{"compound": "a-HfO2 (6.7 OH/nm²)", "system": "reaction SiPh(OMe)3 → SiPh(OMe)2* + OMe* (SiPh(OMe)3 = trimethoxy(phenyl)silane), 1.19 nm² cell", "method": "ωB97M-V//r2SCAN+rVV10", "remark": "r2SCAN+rVV10 missed its lab check on barriers; a lower path may exist; a proton moves first, over the path's highest saddle; one patch of a glass that a learned potential made", "transition-state energy of a proton's move on adsorption (relative to the separated reactants) [eV]": -1.05}
{"compound": "a-Ta2O5 (4.7 OH/nm²)", "system": "reaction O-H* + MoO2Cl2 → O-MoO2Cl* + HCl, 1.27 nm² cell", "method": "ωB97M-V//r2SCAN+rVV10", "remark": "r2SCAN+rVV10 missed its lab check on barriers; a higher saddle may lie on the way; a lower path may exist; a proton moves first, over the path's highest saddle; one patch of a glass that a learned potential made; the slab has a lower form", "transition-state energy of a proton's move on adsorption (relative to the separated reactants) [eV]": -0.88}